First-principles data

La2GeBr2 (space group P-3m1), +1.12% shear strain between [1-100] and [11-20] by HSE06+D3 => ⟨d<sub>NN</sub>⟩ 3.067 angstrom, shortest center-to-vertex distance in the Br coordination polyhedron 3.087 angstrom, longest Br bond length in the first coordination shell 3.092 angstrom
ordered TiS<sub>1.2</sub>Te<sub>0.8</sub> (space group P3m1, #156), on the lattice of Hf5S6Te4 by r2SCAN+D3(BJ) => ⟨d<sub>NN</sub>⟩ 2.557 angstrom, first-shell ⟨d⟩ at the Ti site 2.462 angstrom
NiAu (space group R-3m, #166) by DFT-r2SCAN => ⟨d<sub>NN</sub>⟩ 2.667 angstrom, length of lattice vector c 12.76 angstrom
ordered Hg<sub>0.6</sub>Zn<sub>0.4</sub>S (space group R3m, #160), on the lattice of Hg3Zn2Se5 by DFT-r2SCAN => ⟨d<sub>NN</sub>⟩ 2.541 angstrom, mean S-site bond distance (CN = 4) 2.594 angstrom
MnB4 (space group Pnnm), +3% biaxial strain in the (100) plane, other dimensions held by DFT-PBEsol => ⟨d<sub>NN</sub>⟩ 1.812 angstrom, shortest center-to-vertex distance in the B coordination polyhedron 1.753 angstrom, longest B bond length in the first coordination shell 2.180 angstrom
Mg6Zn3HgS2Te8 (space group Cm), +2% biaxial strain in the (100) plane, other dimensions held by DFT-HSE06 => ⟨d<sub>NN</sub>⟩ 2.659 angstrom, shortest center-to-vertex distance in the Mg coordination polyhedron 2.408 angstrom, longest Mg bond length in the first coordination shell 2.815 angstrom
ordered Hg<sub>0.5</sub>Cd<sub>0.5</sub>Se<sub>0.5</sub>Te<sub>0.5</sub> (space group R3m, #160), on the lattice of HgZnSeTe by DFT-PBEsol => ⟨d<sub>NN</sub>⟩ 2.596 angstrom, mean Cd-site bond distance (CN = 4) 2.653 angstrom
ordered Mg<sub>0.25</sub>Cd<sub>0.75</sub>S<sub>0.5</sub>Se<sub>0.5</sub> (space group R3m, #160), +3% biaxial strain in the (0001) plane, other dimensions held by DFT-HSE06 => ⟨d<sub>NN</sub>⟩ 2.788 angstrom, shortest center-to-vertex distance in the Mg coordination polyhedron 2.712 angstrom, longest Mg bond length in the first coordination shell 2.810 angstrom
Fe<sub>4</sub>CoGa<sub>5</sub> (space group P4/mmm, #123), +2% biaxial strain in the (001) plane, other dimensions held by DFT-PBEsol => ⟨d<sub>NN</sub>⟩ 2.500 angstrom, shortest center-to-vertex distance in the Co coordination polyhedron 2.503 angstrom, longest Co bond length in the first coordination shell 2.503 angstrom
TiRe<sub>2</sub>S<sub>4</sub>Se<sub>2</sub> (space group P3m1, #156), on the lattice of NbRe2S4Se2 by r2SCAN+D3(BJ) => ⟨d<sub>NN</sub>⟩ 2.439 angstrom, mean Ti-site bond distance (CN = 6) 2.526 angstrom
ordered Ba<sub>0.5</sub>Sr<sub>0.5</sub>Al<sub>2</sub>S<sub>4</sub> (space group C222, #21), +2% biaxial strain in the (100) plane, other dimensions held by DFT-HSE06 => ⟨d<sub>NN</sub>⟩ 2.398 angstrom, shortest center-to-vertex distance in the Sr coordination polyhedron 3.193 angstrom, longest Sr bond length in the first coordination shell 3.270 angstrom
Ir<sub>2</sub>AlB (space group Cmcm, #63), on the lattice of Ir2GaB by DFT-r2SCAN => ⟨d<sub>NN</sub>⟩ 2.305 angstrom, mean Al-site bond distance (CN = 13) 2.731 angstrom
CaMgAu<sub>2</sub>Si<sub>2</sub> (space group P-3m1, #164), on the lattice of CaMgPd2Si2 by DFT-r2SCAN => ⟨d<sub>NN</sub>⟩ 2.625 angstrom, mean Au-site bond distance (CN = 7) 2.694 angstrom
NbMoTi<sub>2</sub>O<sub>8</sub> (space group C222, #21), -4.5% biaxial strain in the (001) plane, other dimensions held by DFT-r2SCAN => ⟨d<sub>NN</sub>⟩ 1.915 angstrom, shortest center-to-vertex distance in the Nb coordination polyhedron 1.906 angstrom, longest Nb bond length in the first coordination shell 2.012 angstrom
RbKNaAs (space group P6<sub>3</sub>mc, #186), on the lattice of RbKNaSb by DFT-PBEsol => ⟨d<sub>NN</sub>⟩ 3.440 angstrom, mean As-site bond distance (CN = 3) 3.251 angstrom
manganese aluminum boride MAB phase, +2.4% biaxial strain in the (001) plane, other dimensions held by DFT-r2SCAN => ⟨d<sub>NN</sub>⟩ 2.030 angstrom, shortest center-to-vertex distance in the B coordination polyhedron 1.767 angstrom, longest B bond length in the first coordination shell 1.767 angstrom
ordered Mg<sub>0.8</sub>Hg<sub>0.2</sub>S<sub>0.4</sub>Te<sub>0.6</sub> (space group Cm, #8), on the lattice of Cd4HgS2Te3 by DFT-HSE06 => ⟨d<sub>NN</sub>⟩ 2.621 angstrom, mean Mg-site bond distance (CN = 4) 2.722 angstrom
ZrTi5S8 (space group Cmmm), +3% uniaxial strain along [001], other dimensions held by DFT-r2SCAN => ⟨d<sub>NN</sub>⟩ 2.471 angstrom, shortest center-to-vertex distance in the Ti coordination polyhedron 2.436 angstrom, longest Ti bond length in the first coordination shell 2.535 angstrom
V<sub>7</sub>Mo<sub>2</sub> (space group C2/m, #12), +2.25% biaxial strain in the (100) plane, other dimensions held by DFT-r2SCAN => ⟨d<sub>NN</sub>⟩ 2.625 angstrom, shortest center-to-vertex distance in the Mo coordination polyhedron 2.607 angstrom, longest Mo bond length in the first coordination shell 2.669 angstrom
Hf<sub>2</sub>NbGa<sub>2</sub> (space group P4/mbm, #127), on the lattice of Ta2NbGa2 by DFT-r2SCAN => ⟨d<sub>NN</sub>⟩ 2.549 angstrom, mean Hf-site bond distance (CN = 6) 2.694 angstrom
Al<sub>3</sub>NbMo<sub>4</sub> (space group P4/mmm, #123), -1.5% biaxial strain in the (100) plane, other dimensions held by DFT-r2SCAN => ⟨d<sub>NN</sub>⟩ 2.609 angstrom, shortest center-to-vertex distance in the Al coordination polyhedron 2.623 angstrom, longest Al bond length in the first coordination shell 2.835 angstrom
ordered CaIn<sub>0.8</sub>Al<sub>0.2</sub> (space group P4/mmm, #123), on the lattice of Ca5Mg4Al by DFT-r2SCAN => ⟨d<sub>NN</sub>⟩ 3.382 angstrom, first-shell ⟨d⟩ at the In site 3.546 angstrom
ScSb<sub>3</sub>Se<sub>4</sub>Te<sub>2</sub>, 2D sheet, +3% uniaxial strain in its plane, at right angles to a shortest lattice vector, other dimensions held by DFT-r2SCAN => ⟨d<sub>NN</sub>⟩ 2.781 angstrom, thickness d from the bottommost to the topmost atom 6.772 angstrom, shortest center-to-vertex distance in the Se coordination polyhedron 2.680 angstrom, longest Se bond length in the first coordination shell 3.302 angstrom
Ba<sub>3</sub>SSe<sub>2</sub> (space group Immm, #71), +3% shear strain between [001] and [100] by DFT-HSE06 => ⟨d<sub>NN</sub>⟩ 3.206 angstrom, shortest center-to-vertex distance in the Se coordination polyhedron 3.240 angstrom, longest Se bond length in the first coordination shell 3.372 angstrom